Calculated properties

1. reaction Ru(C6H6)(chd)* → Ru(cyclo[CCHCHCHCHCH])(chd)* + H* on Ru(0001) precovered with 7.5 O per nm², 1.59 nm² cell, chd: 1,3-cyclohexadiene: harmonic transition-state theory on optB88-vdW//rev-vdW-DF2 (remark: the same calculation in rev-vdW-DF2 missed its lab check on clean surfaces' barriers; the barrier may be too high, as the path starts above the reactants' lowest state; any barrier to entering the layer is left out; may be too fast, as any rise to the separated fragments isn't counted) log10 of the reactive sticking probability at 300 °C, assuming no blocking by the layer -0.1
2. reaction Rh(acac)(cod)* → Rh(acac)* + cod* on Rh(111) precovered with 10.2 Si per nm², 1.57 nm² cell, acac: acetylacetonate, cod: 1,5-cyclooctadiene: harmonic transition-state theory on r²SCAN+rVV10//rev-vdW-DF2 (remark: the same calculation in rev-vdW-DF2 missed its lab check on clean surfaces' barriers; the barrier may be far too high, as the path may not begin at the reactant's lowest pose; the surface itself rearranges; only an estimate, as no saddle converged; the slab's lower magnetic state isn't used; may be too fast, as any rise to the separated fragments isn't counted) log₁₀ of the surface reaction probability per collision from the gas phase at 300 °C 0.0
3. Co(CO)4* → Co(CO)3* + CO* on Co(0001): harmonic transition-state theory on r²SCAN+rVV10//rev-vdW-DF2 (remark: the same calculation in rev-vdW-DF2 missed its lab check on barriers; it probably has a faster way to split; further bonds break past the saddle) log₁₀ of the surface reaction probability per collision from the gas phase at 300 °C 0.0
4. decomposition of surface-bound NH3 to surface-bound NH2 and H on Mo(110) with 8.0 coadsorbed O atoms per nm², supercell area of 1.12 nm²: harmonic transition-state theory on optB88-vdW//rev-vdW-DF2 (remark: the same calculation in rev-vdW-DF2 missed its lab check on clean surfaces' barriers; any barrier to entering the layer is left out) log10 of the reactive sticking probability at 300 °C, assuming no blocking by the layer -1.7
5. dissociation of adsorbed MoF5 into adsorbed MoF4 and F on H-covered, Si-terminated tetragonal MoSi2(112) (7.3 H nm⁻²), supercell area of 1.24 nm²: harmonic transition-state theory on optB88-vdW//rev-vdW-DF2 (remark: the same calculation in rev-vdW-DF2 missed its lab check on clean surfaces' barriers; the layer rearranges into a higher form than its reference, and a lower one may exist; no saddle, as the path falls straight to the products; may be too fast, as any rise to the separated fragments isn't counted; further bonds break past the saddle) log10 of the reactive sticking probability at 300 °C, assuming no blocking by the layer 0.0
6. reaction AlCl* → Al* + Cl* on Al/Ni-terminated NiAl(110) precovered with 10.7 O per nm², supercell area of 0.94 nm²: harmonic transition-state theory on r²SCAN+rVV10//rev-vdW-DF2 (remark: the same calculation in rev-vdW-DF2 missed its lab check on clean surfaces' barriers; the surface itself rearranges; any barrier to entering the layer is left out; only an estimate, as no saddle converged) log10 of the reactive sticking probability at 300 °C, assuming no blocking by the layer 0.0
7. reaction Cu(hfac)2* → Cu(hfac)* + hfac* on Al-terminated θ-CuAl2(001) precovered with 3.8 CH3 per nm², 1.83 nm² cell, hfac: hexafluoroacetylacetonate: harmonic transition-state theory on r²SCAN+rVV10//rev-vdW-DF2 (remark: the same calculation in rev-vdW-DF2 missed its lab check on clean surfaces' barriers; the saddle has no imaginary mode on a rigid slab; the surface itself rearranges; the search may have missed a lower arrangement of the layer; may be too fast, as any rise to the separated fragments isn't counted) log10 of the reactive sticking probability at 300 °C, assuming no blocking by the layer 0.0
8. reaction Ir(EtCp)(cod)* → Ir(cyclo[C(CHCH3)CHCHCHCH])(cod)* + H* on Ir(111) precovered with 0.6 (EtCp) per nm², 1.61 nm² cell, cod: 1,5-cyclooctadiene: harmonic transition-state theory on rev-vdW-DF2 (remark: this method missed its lab check on clean surfaces' barriers; any barrier to entering the layer is left out; may be too fast, as any rise to the separated fragments isn't counted) log10 of the reactive sticking probability at 300 °C, assuming no blocking by the layer -0.5